Simulation summary

We ran PET-OMAD-S+D3(BJ) (machine-learned potential) on GaAl₅P₄As₂ (space group No. 8) ((001)-plane biaxial strain: +2%) and found that its strain energy Es is 6.901 meV atom⁻¹ and its avg. in-plane stress (+ = tension) is 2.637 GPa.

We ran GFN1-xTB (tight binding) on orthorhombic Bi2Se3 (space group Pnma) (-1.5% uniaxial strain along [010]) (remark: doubtful: it relaxed to a cell whose proportions differ from the given one's by over 8%) and found that its strain energy Es is 1.158 meV atom⁻¹ and its σ_uniaxial (tensile > 0) is -0.978 GPa.

When 2H-CuAlO₂ (space group No. 194) (under +6.75% shear between [1-100] and [0001]) is calculated with PBEsol, the strain energy Es is 5.407 meV atom⁻¹ and the shear stress component is 2.595 GPa.

We ran PET-OMat-S+D3(BJ) (machine-learned potential) on chalcopyrite ZnSiP₂ (space group No. 122) (+1.6% equibiaxial strain in (001), other strain components zero) and found that its strain energy Es is 6.019 meV atom⁻¹ and its avg. in-plane stress (+ = tension) is 3.100 GPa.

We ran SevenNet-l3i5 (machine-learned potential) on Ca2Au5Al2 (space group P4/mmm) (+0.5% biaxial strain in the (100) plane) and found that its strain energy Es is 0.158 meV atom⁻¹ and its avg. in-plane stress (+ = tension) is 0.236 GPa.

When YScCu₂O₄ (space group No. 164) ((0001)-plane biaxial strain: -3.6%) is calculated with r2SCAN, the strain energy Es is 26.27 meV atom⁻¹ and the avg. in-plane stress (+ = tension) is -8.371 GPa.

When K2AgCl (space group Cmcm) (+2.25% shear strain between [001] and [100]) is calculated with LDA, the strain energy Es is 0.781 meV atom⁻¹ and the shear stress component is 0.367 GPa.

We ran CHGNet 0.3.0 (machine-learned potential) on Sc₄SnSe₃ (space group No. 65) ((010)-plane biaxial strain: -2.25%) and found that its strain energy Es is 9.922 meV atom⁻¹ and its avg. in-plane stress (+ = tension) is -3.482 GPa.

When Hg₃Zn₃Se₄Te₂ (space group No. 8) ((100)-plane biaxial strain: -0.8%) is calculated with Stillinger-Weber (force field), the strain energy Es is 0.947 meV atom⁻¹ and the avg. in-plane stress (+ = tension) is -0.696 GPa.

When vacancy-ordered double perovskite Rb₂SeBr₆ (space group No. 225) (+2.4% [111] uniaxial strain, lateral dimensions fixed) is calculated with r2SCAN, the strain energy Es is 1.288 meV atom⁻¹ and the σ_uniaxial (tensile > 0) is 0.558 GPa.

When η-AuSn₄ (space group No. 68) (+3.6% [100] uniaxial strain, lateral dimensions fixed) is calculated with SevenNet-l3i5 (machine-learned potential), the strain energy Es is 5.027 meV atom⁻¹ and the σ_uniaxial (tensile > 0) is 1.621 GPa.

When chalcopyrite ZnSnSb₂ (+3% axial strain in the [100] direction) is calculated with r2SCAN, the strain energy Es is 4.355 meV atom⁻¹ and the σ_uniaxial (tensile > 0) is 1.514 GPa.

We ran MACE-MPA-0 (machine-learned potential) on tetragonal Cu₂CdGeSe₄ (+2.4% [110] uniaxial strain, lateral dimensions fixed) and found that its strain energy Es is 3.660 meV atom⁻¹ and its σ_uniaxial (tensile > 0) is 1.998 GPa.

When SrTa2O6 (space group P-31m) (+1.2% biaxial strain in the (10-10) plane) is calculated with r2SCAN, the strain energy Es is 1.832 meV atom⁻¹ and the avg. in-plane stress (+ = tension) is 1.889 GPa.

When Mg₃Pd₄Ga₂ (space group No. 164) ((0001)-plane biaxial strain: -1.2%) is calculated with HSE06 (remark: doubtful), the strain energy Es is 3.164 meV atom⁻¹.

When ordered Ta₁.₅Nb₀.₅O₅ (space group No. 8) ((001)-plane biaxial strain: -1.6%) is calculated with PBEsol, the strain energy Es is 10.15 meV atom⁻¹ and the avg. in-plane stress (+ = tension) is -6.440 GPa.

When Cu2ZnSnS4 (space group Pmn21) (+2.4% biaxial strain in the (010) plane) is calculated with r2SCAN, the strain energy Es is 9.342 meV atom⁻¹ and the avg. in-plane stress (+ = tension) is 3.112 GPa.

When Mg₄ZnCdO₆ (space group No. 5) (+2% [010] uniaxial strain, lateral dimensions fixed) is calculated with PET-MAD-S 1.6 (machine-learned potential), the strain energy Es is 3.626 meV atom⁻¹ and the σ_uniaxial (tensile > 0) is 5.574 GPa.

We ran mBEEF on Ge₃SnSe₂Te₂ (space group No. 99) (-1.6% axial strain in the [110] direction) and found that its strain energy Es is 2.091 meV atom⁻¹ and its σ_uniaxial (tensile > 0) is -2.027 GPa.

When TiTaCo (space group No. 69) ((010)-plane biaxial strain: +1.5%) is calculated with PET-MAD-S 1.6 (machine-learned potential), the strain energy Es is 3.911 meV atom⁻¹ and the avg. in-plane stress (+ = tension) is 2.838 GPa.

When In5Ga2PSb6 (space group R3m) (+2% biaxial strain in the (0001) plane, other dimensions held) is calculated with r2SCAN, the strain energy Es is 8.646 meV atom⁻¹ and the avg. in-plane stress (+ = tension) is 2.097 GPa.

When Ba2MgS2Br2 (space group I4/mmm) (+3.6% biaxial strain in the (001) plane) is calculated with MS-PBEl, the strain energy Es is 17.18 meV atom⁻¹ and the avg. in-plane stress (+ = tension) is 2.418 GPa.

We ran BEEF-vdW on Mg₃HgZn₄Se₈ (space group No. 156) ((0001)-plane biaxial strain: -3%) and found that its strain energy Es is 14.22 meV atom⁻¹ and its avg. in-plane stress (+ = tension) is -2.961 GPa.

We ran PBEsol on ordered GaSb₀.₂₅As₀.₇₅ (space group No. 8) (+3% axial strain in the [001] direction) and found that its strain energy Es is 6.763 meV atom⁻¹ and its σ_uniaxial (tensile > 0) is 2.994 GPa.